Q: What does r²SCAN give for VB on Ge(001)?
A: The energy per unit interface area is 2.37 J m-2.

Q: What does r²SCAN give for the ZrRh3/Ge(100) contact?
A: The energy per unit interface area is 0.15 J m-2.

Task: estimate the r²SCAN result for the Pt/InAs(100) contact.
Answer: energy per unit interface area -0.12 J m-2

Task: estimate the r²SCAN result for the Tb/Cd2SeTe(110) contact.
Answer: energy per unit interface area -2.29 J m-2

Task: estimate the r²SCAN result for the Hf2Ga3/AlGaN2(000-1) contact.
Answer: energy per unit interface area 0.27 J m-2

Task: estimate the r²SCAN result for the TaPd3/4H-SiC(000-1) contact.
Answer: energy per unit interface area 1.39 J m-2

Q: What does r²SCAN give for the Hf5Sn3/3C-SiC(100) contact?
A: The energy per unit interface area is 1.91 J m-2.

Q: What does r²SCAN give for the NbB/c-BN(110) contact?
A: The energy per unit interface area is 4.11 J m-2.